{"compound": "MgAl2S4", "space_group": "P-42m, no. 111", "method": "r2SCAN+D3(BJ)-ATM", "static dielectric constant κ": 6.8}
{"compound": "CS2", "space_group": "R-3c, no. 167", "system": "at 4 GPa", "method": "HSE06+D3(BJ)", "theoretical VBM–CBM gap [eV]": 2.83}
{"compound": "WAl", "space_group": "P-1, no. 2", "method": "hybrid DFT (HSE06)", "mean density of states in a window of roughly ±0.4 eV centred on E_F [states/eV per atom]": 0.376}
{"compound": "Y2PdAg", "space_group": "P4/mmm", "method": "MACE-MPA-0 (machine-learned potential)", "modulus of rigidity (Hill average) [GPa]": 29.84, "polycrystalline Young's modulus (Hill) [GPa]": 78.48, "C11 [GPa]": 108.6, "C12 [GPa]": 50.49, "C13 [GPa]": 51.51, "C33 [GPa]": 111.8}